Computed values

At the r2SCAN + T-matrix and Boltzmann transport level, As on O's site in wurtzite ZnO (P63mc) (neutral, 1 unpaired electron, 1e20 defects/cm³, averaged over directions) (remark: this method missed its lab check; leaves out scattering by the defect's spin or reorientation) shows a reduction in lattice thermal conductivity at 300 K of 49 % and a 1/κ_defective − 1/κ_pristine at 300 K of 20 m K/kW. According to CCSD(T)//ωB97X-D3(BJ), the gas-phase dissociative ionization e⁻ + SiMe(OH)3 → Si(OH)3 + CH3⁺ + 2 e⁻ (remark: not checked against measurements) has a reaction threshold energy from thermochemistry at 0 K of 13.96 eV. At the r2SCAN+rVV10 level, the 6-cation-layer unsupported (101) slab of polar Pmn2_1 HfO2 (orientation given for a 3.4 × 5.1 × 3.8 Å bulk cell, fluorine added as F⁻ to the positive face and substituted for oxygen on the negative face, 1 per face per 26 Å² cell) (remark: the same calculation in HSE06 missed its lab check; it may have no barrier to the lower form; only metastable; the k-mesh can miss a band edge) shows an ionization energy from the bulk VBM at the positive polar surface of 7.23 eV and an IE from the bulk valence band edge (P⁻ face) of 7.20 eV. At the RPBE on rescaled r2SCAN geometries level, N_i in Pd (Fm-3m, #225) (other low-energy N position, CN = 6 (Pd), 1.96 Å to the nearest regular Pd lattice site) (remark: not checked against measurements; run without spin, though r2SCAN would give the crystal moments) shows a relative energy E_rel with respect to the site most favoured by r2SCAN (N with 4 neighbouring Pd, no zero-point correction) of 0.03 eV. At the HSE06 on r2SCAN geometries level, an O atom (bonded to 1 In, 1 Ga and 2 Zn; 3.79 Å from the defect) at an O vacancy (charge +2; the missing O was bonded to 1 In, 1 Ga and 2 Zn; nearest metals Zn at 2.1 Å, Zn at 2.3 Å, In at 2.5 Å, Zn at 3.0 Å and Ga at 3.1 Å) in a-InGaZnO4 cooled at a rate of 3 × 10¹² K/s (remark: such values missed their lab check; a learned potential made the glass; includes a lasting rearrangement of the glass) shows a nuclear quadrupole coupling constant C_Q of ¹⁷O of 3.49 MHz. According to r2SCAN, Bi segregant at the Σ11 (113)[1-10] STGB in fcc Cu (Cu-site substitution at the site of greatest compression, GB area per solute 0.85 nm²) (remark: this method missed its lab check) has an E_seg vs. substitutional solute in bulk Cu (E_seg < 0: segregation favored) of 0.01 eV. According to r2SCAN+rVV10//rev-vdW-DF2, MoNF2* dissociation to MoF2* and N* on β-Mo2N(001) (Mo/N termination) (remark: the same calculation in rev-vdW-DF2 missed its lab check; the saddle has no imaginary mode on a rigid slab; the barrier may be too low, as DFT didn't follow the whole path) has a barrier height from the adsorbed reactant to the transition state of 1.29 eV. According to scalar-relativistic MP2, a single gas-phase pair of neutral Rh and Hf atoms (ΔE = E_pair − ΣE_atom, lowest electronic state identified) (remark: not checked against measurements) has an interatomic potential at 0.4 Å of 7344.0 eV, an interatomic potential at 0.45 Å of 5106.9 eV, an interatomic potential at 0.5 Å of 3576.7 eV, an interatomic potential at 0.7 Å of 1067.0 eV, an interatomic potential at 0.8 Å of 615.3 eV and an interatomic potential at 0.9 Å of 357.3 eV.